{"compound": "orthorhombic Sc3As2Se", "space_group": "Immm", "method": "r2SCAN", "root-mean-square Fermi velocity [10⁵ m/s]": 6.40, "plasma frequency along a [eV]": 3.69, "plasma frequency along b [eV]": 4.28, "plasma frequency along c [eV]": 3.97}
{"compound": "V4O7", "space_group": "P-1", "method": "HSE06", "free path beyond which half of the heat is carried at 300 K by the Boltzmann equation in HSE06 [nm]": 56.4, "share of the heat-carrying phonons' scattering that is by four-phonon collisions at 300 K by the Boltzmann equation in HSE06 [%]": 2.5}
{"compound": "tetragonal BeCu2SiTe4", "space_group": "I-4", "method": "r2SCAN, of the electrons alone, at long wavelengths", "birefringence": 0.014, "refractive index": 3.236}
{"compound": "triclinic KSb2Se4", "space_group": "P-1", "method": "r2SCAN+rVV10", "lattice thermal conductivity in its best direction at 300 K by the Boltzmann equation in r2SCAN [W/(m K)]": 0.84}
{"compound": "trigonal La2O2Te", "space_group": "P-3m1", "method": "r2SCAN", "calculated band gap [eV]": 1.5}
{"compound": "Hf4CN3", "space_group": "R-3m", "method": "r2SCAN", "resistivity at 300 K [μΩ cm]": 16}
{"compound": "ullmannite-type IrBiTe(201) surface", "method": "r2SCAN", "surface energy [J/m²]": 0.9}
{"compound": "orthorhombic HfCrCuSe4", "space_group": "Imma", "method": "r2SCAN", "energy of formation [eV per atom]": -1.0}